| Compound | Space group | Case | Method | Remark | Result |
|---|---|---|---|---|---|
| V$_2$Al$_3$ | P4/m | - | PBEsol | - | density of states within about 0.2 eV of the Fermi level 0.693 states/eV per atom; shear modulus (Hill average) 79.99 GPa; Young's modulus (Hill average) 201.9 GPa; elastic constant C11 234.9 GPa; elastic constant C12 78.54 GPa; elastic constant C13 113.4 GPa |
| ZrWGe$_2$Si$_2$ | C2/m | - | r2SCAN | - | density of states within about 0.2 eV of the Fermi level 0.289 states/eV per atom; Drude plasma energy (mean over directions) 5.021 eV; resistivity times mean free path, ρλ (mean over directions) 15.61 10⁻¹⁶ Ω m² |
| MoIr2Zn | P4/mmm | - | rMS-RPBEl | - | density of states within about 0.2 eV of the Fermi level 0.518 states/eV per atom; mean Fermi velocity 6.284 10⁵ m/s |
| Fe$_2$Co | P$\bar{3}$m1 | (0001)-plane biaxial strain: +1.5% | r2SCAN | - | density of states within about 0.2 eV of the Fermi level 0.363 states/eV per atom; spin polarisation near the Fermi level -28.65 %; largest spin moment on one atom 2.974 μB; energy relative to the unstrained cell 6.653 meV/atom; mean in-plane stress, positive in tension 6.099 GPa |
| MnRh2Al3 | P4/mmm | -1.5% biaxial strain in the (001) plane | optB88-vdW | - | density of states within about 0.2 eV of the Fermi level 0.309 states/eV per atom; spin polarisation near the Fermi level -10.88 %; largest spin moment on one atom 2.389 μB |
| Sc$_3$PdO | I4/mcm | - | r²SCAN+rVV10 | - | density of states within about 0.2 eV of the Fermi level 0.822 states/eV per atom |
| Mn$_2$FeGa | P4/mmm | - | HSE06 | doubtful: it relaxed to a cell whose proportions differ from the given one's by over 8% | density of states within about 0.2 eV of the Fermi level 0.278 states/eV per atom; spin polarisation near the Fermi level -8.08 %; shear modulus (Hill average) 62.26 GPa; Young's modulus (Hill average) 151.0 GPa; elastic constant C11 143.2 GPa; elastic constant C12 48.70 GPa |
| AlGa3N3As | Cm | - | HSE06 | - | density of states within about 0.2 eV of the Fermi level 0.034 states/eV per atom |
| ZrV4W | F-43m | at 6 GPa | OFR2 | - | density of states within about 0.2 eV of the Fermi level 1.399 states/eV per atom |
| BaY | Pmmn | - | PBEsol | - | density of states within about 0.2 eV of the Fermi level 1.566 states/eV per atom; mean Fermi velocity 2.234 10⁵ m/s; Drude plasma energy (mean over directions) 2.790 eV; resistivity times mean free path, ρλ (mean over directions) 18.18 10⁻¹⁶ Ω m² |
| Ra$_2$YMoO$_6$ | Fm$\bar{3}$m | (001)-plane biaxial strain: -1.5% | PBEsol | - | density of states within about 0.2 eV of the Fermi level 0.336 states/eV per atom; energy relative to the unstrained cell 7.100 meV/atom; mean in-plane stress, positive in tension -5.280 GPa |
| WMoSiN | Pmm2 | - | LDA | - | density of states within about 0.2 eV of the Fermi level 0.405 states/eV per atom; mean Fermi velocity 3.756 10⁵ m/s |
| La$_2$SnN | R$\bar{3}$m | - | r²SCAN+D3(BJ) | - | density of states within about 0.2 eV of the Fermi level 0.367 states/eV per atom; mean Fermi velocity 5.020 10⁵ m/s |
| MnCo$_4$Ga$_3$ | R$\bar{3}$m | (0001)-plane biaxial strain: -2.4% | PBEsol | - | density of states within about 0.2 eV of the Fermi level 0.518 states/eV per atom; spin polarisation near the Fermi level 51.79 %; largest spin moment on one atom 2.802 μB; energy relative to the unstrained cell 18.31 meV/atom; mean in-plane stress, positive in tension -11.09 GPa |
| Nb$_8$Au | I4/mmm | - | PBEsol | - | density of states within about 0.2 eV of the Fermi level 0.858 states/eV per atom; shear modulus (Hill average) 53.41 GPa; Young's modulus (Hill average) 146.5 GPa; elastic constant C11 262.8 GPa; elastic constant C12 166.3 GPa; elastic constant C13 144.9 GPa |
| LuCd$_2$ | P6/mmm | - | HSE06 | - | density of states within about 0.2 eV of the Fermi level 0.496 states/eV per atom; mean Fermi velocity 7.663 10⁵ m/s |